Simulation summary

At the HSE06 at r²SCAN's lattice level, Va_In-Si_Ga in CuAu-type In0.5Ga0.5As (alternating (001) In and Ga planes as an ordered stand-in for a mainly random alloy, charge state q = 0, symmetry C1) shows an average distance between the defect Si and its 4 neighbouring As atoms in a supercell of 64 lattice sites sampled at a single k-point of 2.417 angstrom.